{"formula": "simple cubic Ge", "sg": "Pm-3m", "measured": "Ge (diamond, Fd-3m): bulk modulus = 75 GPa (300 K)", "xc": "GFN1-xTB (tight binding)", "bulk modulus B [GPa]": 97}
{"formula": "Ba₂NbSnO₆", "sg": "P4/mmm", "case": "(110) in-plane biaxial strain of +0.8%", "xc": "PBE", "perpendicular strain ε⊥ along the (110) normal [%]": -0.473}